Calculated properties

[ωB97X-D3(BJ)] gaseous CrCl2⁺, quartet, cation of: chromium dichloride: ZPE correction = 0.071 eV
[DLPNO-CCSD(T)/CBS//B3LYP-D4 plus ωB97M-V/SMD solvation] HCl-mediated Si–O bond scission in the SiO2 model cluster Si(OH)F2-OSiH3 in water, 3 extra explicit H2O, [preassociated etchant] = 1 M, associative mechanism (remark: this method missed its lab check): effective activation Gibbs energy at 25 °C (maximum rise above the lowest preceding minimum, reactants included) = 84.5 kJ/mol, log10 k (Eyring, per bond, k in s⁻¹, 25 °C, 1 M preassociated etchant) = -2.0
[rev-vdW-DF2] reaction CH2CH* + O* → CH2C* + OH* on the Ir(111) surface (remark: this method missed its lab check): transition-state energy relative to the separately adsorbed reactants = 1.24 eV
[r²SCAN+rVV10] initially bare MgO(100), after adsorbing 11.4 HF per nm², 1.41 nm² cell (remark: a rebuilt layer, which a real surface needn't reach): pre-modification mean Bader charge, lifted surface Mg bonded to 2 added F = 1.74 e, post-modification mean Bader charge, lifted surface Mg bonded to 2 added F = 1.77 e, average pre-modification Mg–O bond distance over the unbroken backbonds of lifted surface Mg coordinated to 2 added F = 2.098 Å, avg. Mg–O backbond length, post-modification (intact bonds only, raised surface Mg with 2 added F attached) = 2.042 Å